First-principles data

Crystal	System	Theory	Remark	Core-level P 2p binding-energy shift (relative to the perfect crystal) [eV]	Initial-state part of the P 2p shift (relative to the perfect crystal) [eV]	Final-state (screening) part of the P 2p shift (relative to the perfect crystal) [eV]
GaP	complex formed by gallium-site magnesium and phosphorus-site oxygen (MgGa–OP), charge 0, atom: P with 3 Ga at 2.32 to 2.35 Å and 1 Mg at 2.52 Å, 2.5 Å from the defect	r2SCAN ΔSCF	such values missed their lab check, which had only other elements; one k-point can split like atoms by about 0.3 eV	-0.55	-0.62	0.07